- gaseous GaMe2(OAc), name: (acetato)dimethylgallium: ωB97M-V//ωB97X-D3(BJ) energy change on structural relaxation of the cation after vertical ionization -0.91 eV
- polar o-Hf0.5Zr0.5O2 with 3.12% of the cations replaced by Ca and 1.56% of the O sites left vacant as compensation, one Zr16Hf15CaO63 quasi-random supercell as a single-domain (001) film, equibiaxial strain of 0%, Voigt axes set with 1 on the long axis and 3 on the polarization vector counted from the fluorite structure: DFT-LDA (remark: not checked against measurements) elastic constant C44 86 GPa, elastic constant C55 88 GPa, elastic constant C66 123 GPa
- cobalt (Fm-3m), bound vacancy–oxygen pair, ferromagnetic, equilibrium vacancy concentration, H2O and H2 at 1 bar each, assuming no compound formation: RPBE (remark: not checked against measurements) log₁₀ ceq (dissolved O atoms per host atom, T = 100 °C) -42.5, log₁₀ ceq (dissolved O atoms per host atom, T = 400 °C) -24.0, log₁₀ ceq (dissolved O atoms per host atom, T = 800 °C) -15.3
- otherwise H-covered Ge(001)-2×1, reaction Si3H8(g) → Si2H5* + SiH3* (dissociative adsorption) at the two atoms of one dimer (bare Ge and bare Ge), 2.56 nm² cell: HSE06-D3(BJ)//r2SCAN+rVV10 (remark: r2SCAN+rVV10 missed its lab check on barriers; one fragment hasn't reached its own site; other bonds change too) reverse activation energy 0.25 eV
- interstitial H in a stack of amorphous HfO2 and amorphous SiO2 between TiN(001) electrodes with 1.7 more O per nm², 10.4 Å from the electrode's outer plane at interface 2 (with the amorphous SiO2) and 0.5 Å from the boundary between the oxides, in the amorphous SiO2, 8.6×10¹³ per cm²: r²SCAN (remark: one site in one model) defect-induced gain in Bader electrons of the electrode -0.51, Bader charge on H -0.72 e, d_min of the H atom (bond to Si) 1.47 Å
- H2O2 + SiF3(SiH2OH) → H2O + SiF3(OSiH2OH) (in water), 1 M undissociated species in pure water, implicit solvent only: DLPNO-CCSD(T)/CBS//B3LYP-D4 plus ωB97M-V/SMD solvation (remark: checked against only a few measurements) reaction Gibbs energy ΔrG at 25 °C -585.9 kJ/mol
- the gas-phase reaction AlMeF2 → AlMeF + F: a collision-limit estimate on ωB97M(2)//PBE0-D3(BJ) (remark: not checked against measurements) maximum possible log10 k∞ at 200 °C, k∞ in s⁻¹ -54.8, maximum possible log10 k∞ at 300 °C, k∞ in s⁻¹ -42.1, maximum possible log10 k∞ at 400 °C, k∞ in s⁻¹ -33.3
- glassy InGaZnO4, one He atom: rev-vdW-DF2 on r2SCAN+rVV10 geometries (remark: not checked against measurements; a learned potential made the glass) binding energy at the deepest site in the host (free gas as zero, negative if bound, median across 5 cells) 0.26 eV
- α-cristobalite SiO2(101) with 4.9 NH2 per nm², band of the rock of NH2 bonded to Si (4 modes per cell) at the reacting site after the step N-H* + HfCl4 → N-HfCl3* + HCl, 1.6 nm² cell: rev-vdW-DF2 (remark: not checked against measurements; one of several forms of this termination; the product may have lower forms; less sure, as it couples to atoms that were held) IR intensity per cell with the field normal to the surface 5.0 km/mol
- the gas-phase protolysis InF3 + N2H4 → In(NH2NH)F2 + HF: collision-limit rate theory on ωB97M-V//ωB97X-D3(BJ) (remark: this method missed its lab check on rates; no saddle was found, and the real rate may be far lower; the pair may be trapped as a complex) log10 of an upper bound on the high-pressure-limit rate coefficient in cm³ molecule⁻¹ s⁻¹ at 100 °C -13.5, log10 of an upper bound on the high-pressure-limit rate coefficient in cm³ molecule⁻¹ s⁻¹ at 200 °C -12.6, log10 of an upper bound on the high-pressure-limit rate coefficient in cm³ molecule⁻¹ s⁻¹ at 300 °C -11.9, log10 of an upper bound on the high-pressure-limit rate coefficient in cm³ molecule⁻¹ s⁻¹ at 400 °C -11.5
- O located at the Σ5 (001) twist grain boundary of fcc Rh, A = 0.72 nm² per solute: RPBE (remark: only its sign in r2SCAN was checked against measurements) Rice-Wang change in work of separation per solute atom, solute at its most stable site on either fracture surface (negative if embrittling) -2.12 eV
- gaseous hexafluoroacetylacetone (enol) (Hhfac), C atom (bonded to 3 F and C; C-F 1.32 to 1.35 Å, C-C 1.54 Å), gas phase, single molecule: r2SCAN ΔSCF on r2SCAN+rVV10 geometries vacuum-referenced C 1s core-level binding energy calibrated against one experimental peak 298.76 eV, XPS chemical shift of C 1s vs. C bonded to 4 H in CH4(g) 7.92 eV, initial-state component of the C 1s binding energy shift with respect to C coordinated by 4 H atoms in gaseous CH4 8.19 eV, C 1s core-level shift minus its initial-state part, relative to C bonded to 4 H in gas-phase CH4 -0.27 eV
- β-gallia, substitutional gold impurity at the gallium site, 4i Wyckoff site, 6 O neighbours, mean distance 2.00 Å, chemical potentials set to the elemental phases: r2SCAN with HSE06 band edges (remark: not checked against measurements) midgap formation energy 6.55 eV, defect charge state q (EF at midgap) 1 e
- Zn–Ta pair (neutral atoms, isolated), state: lowest found, ratio: interaction energy / unscreened nuclear repulsion energy: scalar-relativistic r2SCAN (remark: not checked against measurements) Coulomb screening function at an internuclear distance of 0.8 Å 0.0109, Coulomb screening function at an internuclear distance of 0.9 Å 0.00730
- NH2/NH-terminated β-Si3N4(0001) (6.0 NH2 nm⁻², 6.0 NH nm⁻²), band of the antisymmetric Si-N stretch of NH bonded to two Si (mixed with the bend of NH bonded to two Si; one mode per cell) at the reacting site after the step N-H* + MoCl5 → N-MoCl4* + HCl, 1.5 nm² supercell: GGA-PBEsol (remark: the product may have lower forms) d_avg of the bonds involved in the stretching mode 1.717 Å
- the reaction SiH3CH2CHCH2* → SiH2CH2CHCH2* + H* on Si-terminated MnP-type RhSi(011) (axes b < a < c): harmonic transition-state theory on r2SCAN+rVV10//rev-vdW-DF2 (remark: the same calculation in rev-vdW-DF2 missed its lab check on barriers; it probably has a faster way to split; the saddle is mainly another motion than the bond's breaking) base-10 logarithm of the forward reaction rate constant in s⁻¹ at 200 °C 11.3, base-10 logarithm of the forward reaction rate constant in s⁻¹ at 300 °C 11.5, base-10 logarithm of the forward reaction rate constant in s⁻¹ at 400 °C 11.7, log10 of the backward rate constant in site⁻¹ s⁻¹ at 300 °C and unit coverages 0.8, base-10 logarithm of the reactive sticking coefficient at 300 °C 0.0
- nitrogen substituting for oxygen in amorphous indium gallium zinc oxide (In:Ga:Zn = 4:2:3): HSE06 (relaxed in HSE06) (remark: a learned potential made the glass; not checked against measurements, and a related check on crystals missed) standard deviation over sites of the effective correlation energy U 0.49 eV
- amorphous multicomponent oxide with In, Ga and Zn cations in a mole ratio of 1:1:4, Zn atom (bonded to 4 O; 3.77 Å from the defect) at an O vacancy (charge +2; the missing O was bonded to 2 In, 1 Ga and 1 Zn; nearest metals In at 1.9 Å, Zn at 2.0 Å, Ga at 2.4 Å, In at 2.6 Å and Zn at 3.2 Å): HSE06 on r2SCAN geometries (remark: such values missed their lab check; a learned potential made the glass) ⁶⁷Zn C_Q 13.3 MHz
- an isolated pair of neutral Sn and W atoms, lowest electronic state found, relative to the separate atoms: scalar-relativistic LDA (remark: not checked against measurements; lacks spin-orbit coupling, which matters here) interaction potential at an internuclear distance of 1.8 Å 6.333 eV, interaction potential at an internuclear distance of 2 Å 0.347 eV, interaction potential at an internuclear distance of 2.2 Å -2.245 eV, interaction potential at an internuclear distance of 2.4 Å -3.217 eV
- gas-phase reaction SnH2(PH3) → SnH2 + PH3: a collision-limit estimate on r2SCAN-D4//PBE0-D3(BJ) (remark: not checked against measurements) maximum possible log10 k∞ at 200 °C, k∞ in s⁻¹ 8.0, maximum possible log10 k∞ at 300 °C, k∞ in s⁻¹ 9.4, maximum possible log10 k∞ at 400 °C, k∞ in s⁻¹ 10.4
- bare (110) face of tungsten, H2 adsorbed on a full inhibitor layer of pyridine (bound by pyridine → C5H4N* + ½ H2; 4.7 per nm²), 1.48 nm² surface unit cell: r2SCAN+rVV10 nearest-neighbour distance from the molecule's H to surface C 2.79 Å, adsorbate net charge from Bader analysis -0.01 e
- diamond cubic Si (Fd-3m), interstitial F next to interstitial O, charge 0, spin 1/2, about Cs symmetry, nucleus: Si with 4 Si at 2.33 to 2.36 Å, 5.45 Å from the atom with the most spin: HSE (remark: this charge is never the stable one; the isotropic part lacks core polarization) ²⁹Si HFC Axx (principal value of smallest magnitude) -19.7 MHz, ²⁹Si principal hyperfine coupling constant (intermediate in magnitude) -19.8 MHz, largest-magnitude principal value of the ²⁹Si hyperfine tensor -22.4 MHz
- Al(C2H5)3 on the Al/Ni-terminated (110) surface of NiAl at an initial Cl coverage of 6.4 atoms nm⁻², 0.94 nm² surface supercell: RPBE//rev-vdW-DF2 (remark: the same calculation in rev-vdW-DF2 missed its lab check on clean surfaces; the layer rearranges into a higher form than its reference, and a lower one may exist; it may split as it lands; the search may have missed a lower arrangement of the layer; it binds differently on the clean surface) change in E_ads with respect to the pristine surface (positive = less strongly bound) 0.43 eV
- gas-phase reaction Ga(OtBu)3 + NH3 → Ga(NH2)(OtBu)2 + tBuOH: r2SCAN-D4//PBE0-D3(BJ) (remark: not checked against measurements; the saddle lies below the separated products; the reactants first form a complex; the barrier from the reactants' complex may be much higher) single-step enthalpy barrier at 298 K from separated reactants -31.0 kJ/mol
- SiMe3Cl adsorbed on Ru(0001), with a full layer of H in fcc hollows, molecular adsorbate, areal density 0.99 nm⁻²: r2SCAN+rVV10 shortest non-bonded adsorbate Cl to surface Ru distance 3.79 Å
- Fe-doped m-Hf0.5Zr0.5O2 (P21/c), 12.5 cat% Fe, with 3.12% compensating O vacancies, zero external stress, random alloy modelled by one Hf14Zr14Fe4O62 SQS: r2SCAN+rVV10 average QTAIM atomic charge of Fe 1.87 e, average QTAIM atomic charge of Hf 2.72 e, average QTAIM atomic charge of Zr 2.67 e, average QTAIM atomic charge of O -1.34 e
- t-phase Hf0.5Zr0.5O2 (space group P42/nmc) with 12.5 cation% Gd and 12.5 cation% Ta, zero external stress, random alloy modelled by one Hf12Zr12Gd4Ta4O64 SQS: HSE (remark: the same calculation in r2SCAN+rVV10 missed its lab check; the tetragonal cell is distorted, and is tetragonal only on average) direction-averaged clamped-strain static permittivity 46.0, lowest eigenvalue of the clamped static dielectric tensor 23.4, second-largest principal static permittivity at constant strain 43.5, largest principal static dielectric constant at fixed strain 71.1
- O-doped wurtzite Al0.75Sc0.25N with O on 6.25% of anion sites and charge-compensating vacancies on 2.08% of cation sites, (0001) film, -3% biaxial strain, one Al35Sc12N45O3 SQS: r2SCAN+rVV10 effective CN of Al 4.0, average first-shell bond length of Al 1.872 Å, effective CN of Sc 4.0, average first-shell bond length of Sc 2.046 Å, effective CN of N 3.8, average first-shell bond length of N 1.902 Å
- amorphous multicomponent oxide with In, Ga and Zn cations in a mole ratio of 1:3:2, O atom (neighbours In at 2.11 Å (which has 5 O), Ga at 2.12 Å (5 O), Zn at 2.18 Å (5 O), In at 2.24 Å (3 O); 2.36 Å from the defect) at an O vacancy holding one H (charge -1; as H on metal; the missing O was bonded to 2 In, 1 Ga and 1 Zn; nearest metals In at 2.0 Å, In at 2.2 Å, Ga at 2.2 Å, Zn at 2.3 Å and Ga at 3.5 Å): r2SCAN ΔSCF (remark: not checked against measurements; a learned potential made the glass; metals trap two of the electrons, and in HSE06 such forms are almost never as stable as charge +1; without the cell's charged background, about 0.2 eV higher per unit of positive charge) EB(O 1s) − ⟨EB(O 1s, defect-free film)⟩ -1.09 eV
- monoclinic hafnium dioxide, interstitial carbon atom, spin-polarized, total moment 0 μB at charge state 0 and 1 μB at charge state -1, not the lowest-energy structure but a metastable one at charge state 0: r²SCAN (remark: one charge is never the lowest (negative U); the host also self-traps holes; such barriers missed their lab check, and real ones can be far lower) classical barrier for hole capture at charge state -1 (configuration-coordinate diagram) 0.60 eV, non-radiative hole-capture barrier by Marcus theory, starting from charge state -1 0.41 eV
- Si0.5Ge0.5(100) (2×1) reconstruction with one H on each atom of the dimers, etch step (*Si)2(*SiH)GeH + H(g) → (*Si)2GeH2 + *SiH• (H• breaking the Ge-Si dimer bond, from the Ge side), site with one Ge atom initially bonded to one H (1.54 Å) and three Si (2.40, 2.41, 2.44 Å), 1.22 nm² surface cell: r2SCAN+rVV10 (remark: not checked against measurements; one random arrangement of the alloy) E(product) − E(separated reactants) -1.15 eV
- bare (111) face of copper, RuO4 adsorbed on a full inhibitor layer of pyrrole (bound by pyrrole → C4H4N* + ½ H2; 4.0 per nm²), 1.48 nm² surface unit cell: optB88-vdW//r2SCAN+rVV10 (remark: not checked against measurements) molecular adsorption energy (negative if bound) -2.51 eV